1. orthorhombic SrCd$_{2}$O$_{3}$ (space group Immm, #71): DFT (r2SCAN) crystallographic density D$_{x}$ 6.680 g/cm³, average nearest-neighbour interatomic distance 2.285 Å, unit-cell parameter a 3.397 Å, cell parameter along the b axis 4.573 Å, cell length c 11.53 Å, avg. NN distance at the Cd site (5 neighbors) 2.267 Å
2. Co3In2Ge2 (space group Immm): DFT (r2SCAN) crystallographic density D$_{x}$ 8.757 g/cm³, average nearest-neighbour interatomic distance 2.434 Å, unit-cell parameter a 3.867 Å, cell parameter along the b axis 4.469 Å, cell length c 12.11 Å, avg. NN distance at the In site (12 neighbors) 2.807 Å
3. MgScAuPt (space group P4mm): DFT (r2SCAN) crystallographic density D$_{x}$ 10.85 g/cm³, average nearest-neighbour interatomic distance 2.807 Å, unit-cell parameter a 3.295 Å, cell length c 6.505 Å, avg. NN distance at the Au site (14 neighbors) 3.053 Å
4. Cd2Zr2Zn (space group I4/mmm): DFT (r2SCAN) crystallographic density D$_{x}$ 7.854 g/cm³, average nearest-neighbour interatomic distance 2.945 Å, unit-cell parameter a 3.137 Å, cell length c 20.30 Å, avg. NN distance at the Cd site (12 neighbors) 3.095 Å
5. orthorhombic Cu$_{6}$SnWSe$_{4}$S$_{4}$ (space group Imm2, #44): DFT (r2SCAN) crystallographic density D$_{x}$ 5.555 g/cm³, average nearest-neighbour interatomic distance 2.329 Å, unit-cell parameter a 7.786 Å, cell parameter along the b axis 7.843 Å, cell length c 11.04 Å, average nearest-neighbor distance around Se (CN = 4) 2.440 Å
6. orthorhombic YAgSSe (space group Cmm2, #35): DFT (r2SCAN) crystallographic density D$_{x}$ 5.509 g/cm³, average nearest-neighbour interatomic distance 2.681 Å, unit-cell parameter a 9.186 Å, cell parameter along the b axis 9.683 Å, cell length c 4.172 Å, shortest distance between silver and a neighbouring atom 2.636 Å
7. monoclinic Sc$_{4}$TiVPd$_{6}$ (space group C2/m, #12): DFT (r2SCAN) (remark: doubtful) crystallographic density D$_{x}$ 7.433 g/cm³, average nearest-neighbour interatomic distance 2.734 Å, unit-cell parameter a 8.967 Å, cell parameter along the b axis 6.709 Å, cell length c 7.156 Å, angle between the a and c axes of the conventional cell 107.8 degrees
8. rhombohedral CdSiO$_{3}$ (space group R$\bar{3}$, #148): DFT (r2SCAN) crystallographic density D$_{x}$ 6.014 g/cm³, average nearest-neighbour interatomic distance 1.868 Å, unit-cell parameter a 4.885 Å, cell length c 15.11 Å, avg. NN distance at the Cd site (3 neighbors) 2.185 Å; vs measured: CdSiO3 (monoclinic, P21/c): density = 5.1 g/cm³ (298 K)
9. cubic Nb$_{4}$Rh$_{4}$SbAs$_{3}$ (space group P$\bar{4}$3m, #215): DFT (r2SCAN) crystallographic density D$_{x}$ 8.607 g/cm³, average nearest-neighbour interatomic distance 2.569 Å, unit-cell parameter a 6.018 Å, avg. NN distance at the As site (4 neighbors) 2.570 Å
10. Zr3Si4C7 (space group R3m): DFT (r2SCAN) crystallographic density D$_{x}$ 4.336 g/cm³, average nearest-neighbour interatomic distance 1.968 Å, unit-cell parameter a 3.271 Å, cell length c 58.29 Å, avg. NN distance at the Zr site (4 neighbors) 2.141 Å
11. VMoSSe3 (space group P3m1): r2SCAN+D3(BJ) crystallographic density D$_{x}$ 5.848 g/cm³, average nearest-neighbour interatomic distance 2.463 Å, unit-cell parameter a 3.275 Å, cell length c 12.71 Å, avg. NN distance at the V site (6 neighbors) 2.473 Å
12. tetragonal NiCoS$_{2}$ (space group P$\bar{4}$m2, #115): r2SCAN+rVV10 (remark: not the ground state) crystallographic density D$_{x}$ 4.674 g/cm³, average nearest-neighbour interatomic distance 2.201 Å, unit-cell parameter a 3.627 Å, cell length c 4.908 Å, avg. NN distance at the Ni site (4 neighbors) 2.201 Å
13. vacancy-ordered double perovskite Rb$_{2}$PdBr$_{6}$: DFT (r2SCAN) crystallographic density D$_{x}$ 4.368 g/cm³, average nearest-neighbour interatomic distance 2.761 Å, unit-cell parameter a 10.48 Å, average distance from the Br site to its first coordination shell 2.490 Å; vs measured: a = 10.25 Å (K2PtCl6 type)
14. tetragonal CaS$_{2}$ (space group I4/mcm, #140): DFT (r2SCAN) crystallographic density D$_{x}$ 2.752 g/cm³, average nearest-neighbour interatomic distance 2.385 Å, unit-cell parameter a 5.913 Å, cell length c 7.194 Å, avg. NN distance at the Ca site (8 neighbors) 2.947 Å
15. orthorhombic Ca$_{2}$TaNO$_{3}$ (space group Cmcm, #63): hybrid DFT (HSE06) crystallographic density D$_{x}$ 5.635 g/cm³, average nearest-neighbour interatomic distance 2.064 Å, unit-cell parameter a 11.57 Å, cell parameter along the b axis 5.792 Å, cell length c 5.686 Å, avg. NN distance at the Ca site (8 neighbors) 2.608 Å
16. full-Heusler FeCo$_{2}$Ge, uniaxial strain ε = +1.2% along [110]: DFT (r2SCAN) crystallographic density D$_{x}$ 8.774 g/cm³, average nearest-neighbour interatomic distance 2.464 Å, shortest Ge nearest-neighbour distance 2.464 Å, longest Ge bond length in the first coordination shell 2.484 Å, average Poisson strain -0.330 %
17. cubic perovskite KTaO$_{3}$, uniaxial strain ε = +1.5% along [110]: DFT (r2SCAN) crystallographic density D$_{x}$ 6.926 g/cm³, average nearest-neighbour interatomic distance 2.162 Å, shortest O nearest-neighbour distance 1.995 Å, longest O bond length in the first coordination shell 2.007 Å, average Poisson strain -0.381 %; vs measured: unstrained KTaO3 (cubic perovskite, Pm-3m): density = 7.022 g/cm³ (calculated from crystal structure)
18. rhombohedral Hf$_{3}$S$_{5}$Te (space group R3, #146): HSE06+D3 crystallographic density D$_{x}$ 6.189 g/cm³, average nearest-neighbour interatomic distance 2.566 Å, unit-cell parameter a 6.348 Å, cell length c 18.99 Å, average nearest-neighbor distance around S (CN = 3) 2.532 Å
19. LiCuZn2 (space group Immm): DFT (r2SCAN) crystallographic density D$_{x}$ 6.557 g/cm³, average nearest-neighbour interatomic distance 2.546 Å, unit-cell parameter a 4.142 Å, cell parameter along the b axis 4.145 Å, cell length c 5.937 Å, avg. NN distance at the Li site (12 neighbors) 2.676 Å
20. V4Si3GeS4 (space group I-42m): r2SCAN+rVV10 crystallographic density D$_{x}$ 4.891 g/cm³, average nearest-neighbour interatomic distance 2.462 Å, unit-cell parameter a 4.807 Å, cell length c 14.37 Å, avg. NN distance at the V site (9 neighbors) 2.551 Å
21. Y3TiB8 (space group P6/mmm): DFT (r2SCAN) crystallographic density D$_{x}$ 4.926 g/cm³, average nearest-neighbour interatomic distance 2.093 Å, unit-cell parameter a 6.486 Å, cell length c 3.710 Å, average nearest-neighbor distance around Y (CN = 12) 2.657 Å, average nearest-neighbor distance around Ti (CN = 12) 2.576 Å
22. monoclinic HgSnZn$_{2}$Te$_{4}$ (space group C2/m, #12): DFT (r2SCAN) crystallographic density D$_{x}$ 7.484 g/cm³, average nearest-neighbour interatomic distance 2.876 Å, unit-cell parameter a 14.14 Å, cell parameter along the b axis 4.210 Å, cell length c 7.271 Å, angle between the a and c axes of the conventional cell 100.0 degrees
23. monoclinic Ag$_{3}$Pd$_{5}$Ni$_{2}$ (space group Pm, #6): DFT (PBEsol) crystallographic density D$_{x}$ 11.22 g/cm³, average nearest-neighbour interatomic distance 2.646 Å, unit-cell parameter a 4.769 Å, cell parameter along the b axis 2.733 Å, cell length c 11.17 Å, angle between the a and c axes of the conventional cell 98.52 degrees
24. cubic Au$_{6}$MgAl (space group Fm$\bar{3}$m, #225): DFT (r2SCAN) crystallographic density D$_{x}$ 15.04 g/cm³, average nearest-neighbour interatomic distance 2.887 Å, unit-cell parameter a 8.165 Å, avg. NN distance at the Au site (12 neighbors) 2.887 Å
25. Hf4InB2P (space group P-6m2): DFT (r2SCAN) crystallographic density D$_{x}$ 10.39 g/cm³, average nearest-neighbour interatomic distance 2.507 Å, unit-cell parameter a 3.453 Å, cell length c 13.64 Å, average distance from the Hf site to its first coordination shell 2.469 Å
26. monoclinic Na$_{2}$Li$_{2}$Cd$_{2}$Se$_{3}$S (space group C2, #5): DFT (r2SCAN) crystallographic density D$_{x}$ 3.898 g/cm³, average nearest-neighbour interatomic distance 2.725 Å, unit-cell parameter a 5.882 Å, cell parameter along the b axis 13.63 Å, cell length c 5.885 Å, angle between the a and c axes of the conventional cell 90.02 degrees
27. cubic MgAl$_{2}$Se$_{4}$ (space group Fd$\bar{3}$m, #227): hybrid DFT (HSE06) crystallographic density D$_{x}$ 4.220 g/cm³, average nearest-neighbour interatomic distance 2.551 Å, unit-cell parameter a 10.74 Å, avg. NN distance at the Al site (6 neighbors) 2.566 Å
28. orthorhombic ScTaO$_{4}$ (space group Cmmm, #65): hybrid DFT (HSE06) crystallographic density D$_{x}$ 6.775 g/cm³, average nearest-neighbour interatomic distance 1.993 Å, unit-cell parameter a 6.643 Å, cell parameter along the b axis 6.864 Å, cell length c 3.117 Å, avg. NN distance at the Sc site (6 neighbors) 2.103 Å
29. monoclinic ordered In$_{0.25}$Ga$_{0.75}$N (space group Cm, #8): DFT (r2SCAN) crystallographic density D$_{x}$ 6.343 g/cm³, average nearest-neighbour interatomic distance 1.971 Å, unit-cell parameter a 12.08 Å, cell parameter along the b axis 3.272 Å, cell length c 5.689 Å, angle between the a and c axes of the conventional cell 117.8 degrees
30. MgGa2GeN4 (space group I-42m): DFT (r2SCAN) crystallographic density D$_{x}$ 5.266 g/cm³, average nearest-neighbour interatomic distance 1.913 Å, unit-cell parameter a 4.574 Å, cell length c 8.814 Å, avg. NN distance at the Ge site (4 neighbors) 1.866 Å
31. hexagonal LaCdSi (space group P6$_{3}$/mmc, #194): DFT (PBEsol) crystallographic density D$_{x}$ 6.426 g/cm³, average nearest-neighbour interatomic distance 2.810 Å, unit-cell parameter a 4.421 Å, cell length c 8.532 Å, avg. NN distance at the Cd site (3 neighbors) 2.552 Å
32. cubic Co$_{3}$Al (space group Fm$\bar{3}$m, #225): DFT (r2SCAN) crystallographic density D$_{x}$ 7.475 g/cm³, average nearest-neighbour interatomic distance 2.450 Å, unit-cell parameter a 5.657 Å, avg. NN distance at the Co site (8 neighbors) 2.450 Å